Calculated properties

1. wurtzite-phase Al₀.₆₇Sc₀.₃₃N (0001) layer between two grounded Ti-terminated TiC (111) contacts, 8 cation planes thick, ordered alloy with zigzag chains of the rarer cation, rock-salt TiC strained to fit the film, abrupt single-domain model, at the interface that the polarization points away from: r2SCAN+rVV10 (remark: not checked against measurements; the electrode is strained by up to 7.1%) number of contacts from film N to electrode Ti, normalized by interface area 10.9 per nm², shortest N(film)–Ti(electrode) distance 1.99 angstrom, average length of interfacial contacts between N atoms of the film and Ti atoms of the electrode 2.04 angstrom, number of contacts from film Sc to electrode Ti, normalized by interface area 10.9 per nm², shortest Sc(film)–Ti(electrode) distance 3.11 angstrom, average length of interfacial contacts between Sc atoms of the film and Ti atoms of the electrode 3.11 angstrom
2. wurtzite-phase AlN (0001) layer between two grounded Ti-terminated TiC (111) contacts, 8 cation planes thick, rock-salt TiC strained to fit the film, abrupt single-domain model, at the interface that the polarization points away from: r2SCAN+rVV10 (remark: not checked against measurements) number of contacts from film N to electrode Ti, normalized by interface area 12.0 per nm², shortest N(film)–Ti(electrode) distance 2.03 angstrom, average length of interfacial contacts between N atoms of the film and Ti atoms of the electrode 2.03 angstrom, number of contacts from film Al to electrode Ti, normalized by interface area 36.0 per nm², shortest Al(film)–Ti(electrode) distance 3.17 angstrom, average length of interfacial contacts between Al atoms of the film and Ti atoms of the electrode 3.17 angstrom